DFT results

We ran r²SCAN on IrLiLu2 (space group Fm-3m) and found that its average Bader charge of Li is 0.81 e, its average Bader charge of Lu is 1.30 e and its average Bader charge of Ir is -3.42 e. We ran r²SCAN+rVV10 on Cl5FTl2Zr (space group I4mm) and found that its average Bader charge of Tl is 0.81 e, its average Bader charge of Zr is 2.53 e, its average Bader charge of Cl is -0.68 e and its average Bader charge of F is -0.73 e. When KAgSO4 (space group P31c) is calculated with r²SCAN, the average Bader charge of K is 0.90 e, the average Bader charge of Ag is 0.72 e, the average Bader charge of S is 4.04 e and the average Bader charge of O is -1.42 e. We ran r²SCAN+U on Ca2CoO6Po (space group P2_1/c) and found that its average Bader charge of Ca is 1.61 e, its average Bader charge of Co is 1.47 e, its average Bader charge of Po is 2.90 e and its average Bader charge of O is -1.27 e. When Ag2GaSc (space group P6_3/mmc) is calculated with r²SCAN, the average Bader charge of Sc is 1.62 e, the average Bader charge of Ag is -0.81 e and the average Bader charge of Ga is -0.01 e. When Sr2ZnUO6 (space group P21/c) is calculated with r²SCAN, the average Bader charge of Sr is 1.63 e, the average Bader charge of Zn is 1.39 e, the average Bader charge of U is 2.88 e and the average Bader charge of O is -1.26 e. When CuF6MgNa (space group P312) is calculated with r²SCAN, the average Bader charge of Na is 0.92 e, the average Bader charge of Cu is 1.75 e, the average Bader charge of Mg is 1.79 e and the average Bader charge of F is -0.74 e. When Al3AsSe3 (space group Cm) is calculated with r²SCAN+rVV10, the average Bader charge of Al is 2.17 e, the average Bader charge of As is -2.08 e and the average Bader charge of Se is -1.48 e. When K2ZrS4 (space group Pbca) is calculated with r²SCAN+rVV10, the average Bader charge of K is 0.83 e, the average Bader charge of Zr is 2.16 e and the average Bader charge of S is -0.95 e. When Ni3Y3Zn8 (space group Immm) is calculated with r²SCAN, the average Bader charge of Y is 1.67 e, the average Bader charge of Ni is -0.59 e and the average Bader charge of Zn is -0.40 e. When Mn2O6Pu (space group Pnnm) is calculated with r²SCAN+U, the average Bader charge of Mn is 1.85 e, the average Bader charge of Pu is 2.64 e and the average Bader charge of O is -1.06 e. When CaGa6Rh (space group P4/mmm) is calculated with r²SCAN, the average Bader charge of Ca is 1.39 e, the average Bader charge of Rh is -1.05 e and the average Bader charge of Ga is -0.06 e.